We ran r2SCAN+U, quasi-harmonic to first order on Cu7Mn11O24 (space group P1, triclinic) and found that its r2SCAN+U mean linear CTE at 300 K is 8.4 ×10⁻⁶ K⁻¹, its mean linear thermal expansion coefficient from 300 to 1000 K calculated with r2SCAN+U is 10.0 ×10⁻⁶ K⁻¹, its mode-averaged Gruneisen parameter ⟨γ⟩ at T = 300 K calculated with r²SCAN+U is 1.28 and its product of volumetric thermal expansion coefficient and isothermal bulk modulus at 300 K (r2SCAN+U) is 3.92 MPa/K.

We ran r2SCAN+U, quasi-harmonic to first order on CuNi3O4 (space group Cmmm, orthorhombic) and found that its r2SCAN+U mean linear CTE at 300 K is 10.2 ×10⁻⁶ K⁻¹, its mean linear thermal expansion coefficient from 300 to 1000 K calculated with r2SCAN+U is 11.7 ×10⁻⁶ K⁻¹, its mode-averaged Gruneisen parameter ⟨γ⟩ at T = 300 K calculated with r²SCAN+U is 1.57 and its product of volumetric thermal expansion coefficient and isothermal bulk modulus at 300 K (r2SCAN+U) is 5.71 MPa/K.

We ran r2SCAN+U, quasi-harmonic to first order on Cu2FeO4 (space group Imma, orthorhombic) and found that its r2SCAN+U mean linear CTE at 300 K is 9.2 ×10⁻⁶ K⁻¹, its mean linear thermal expansion coefficient from 300 to 1000 K calculated with r2SCAN+U is 10.8 ×10⁻⁶ K⁻¹, its mode-averaged Gruneisen parameter ⟨γ⟩ at T = 300 K calculated with r²SCAN+U is 1.31 and its product of volumetric thermal expansion coefficient and isothermal bulk modulus at 300 K (r2SCAN+U) is 4.17 MPa/K.

We ran r2SCAN+U, quasi-harmonic to first order on CuCr2O4 (space group I41/amd) and found that its r2SCAN+U mean linear CTE at 300 K is 10.0 ×10⁻⁶ K⁻¹, its mean linear thermal expansion coefficient from 300 to 1000 K calculated with r2SCAN+U is 11.7 ×10⁻⁶ K⁻¹, its mode-averaged Gruneisen parameter ⟨γ⟩ at T = 300 K calculated with r²SCAN+U is 1.78 and its product of volumetric thermal expansion coefficient and isothermal bulk modulus at 300 K (r2SCAN+U) is 5.28 MPa/K.